First-principles data

compound & space group & functional & remark & result \\
\hline
L12 Al3Lu & Pm-3m & r²SCAN + Boltzmann transport with electron-phonon scattering & this method missed its lab check & electron-phonon resistivity ρ_e-ph at T = 295 K 6.78 μΩ·cm; λ_mfp at 295 K, from ρλ/ρ_e-ph 19.5 nm \\
rocksalt ZrAs & - & r²SCAN + Boltzmann transport with electron-phonon scattering & this method missed its lab check; the lattice has imaginary phonons at 295 K in one or more functionals; the phonons aren't converged & electron-phonon resistivity ρ_e-ph at T = 295 K 47.7 μΩ·cm; λ_mfp at 295 K, from ρλ/ρ_e-ph 2.15 nm \\
rhombohedral HgIn & R-3m & r²SCAN + Boltzmann transport with electron-phonon scattering & this method missed its lab check & ρ_a(295 K), phonon-limited 17.0 μΩ·cm; c-axis phonon-limited resistivity at 295 K 13.9 μΩ·cm; 295 K lattice-scattering resistivity ρ_ph (harmonic mean over the three principal axes) 15.8 μΩ·cm; λ_mfp at 295 K, from ρλ/ρ_e-ph 5.28 nm \\
CsCl-type ScAl & - & RPBE + Boltzmann transport & the same calculation in r2SCAN missed its lab check & electron-phonon resistivity ρ_e-ph at T = 295 K 16.8 μΩ·cm; electron-phonon resistivity ρ_e-ph at T = 373 K 21.9 μΩ·cm; electron-phonon resistivity ρ_e-ph at T = 673 K 41.7 μΩ·cm \\
ScAuGe & P63mc & r²SCAN + Boltzmann transport with electron-phonon scattering & this method missed its lab check; its Fermi surface is small, so slight doping could change this greatly & ρ_a(295 K), phonon-limited 31.1 μΩ·cm; c-axis phonon-limited resistivity at 295 K 110 μΩ·cm; 295 K lattice-scattering resistivity ρ_ph (harmonic mean over the three principal axes) 40.9 μΩ·cm; λ_mfp at 295 K, from ρλ/ρ_e-ph 36.1 nm \\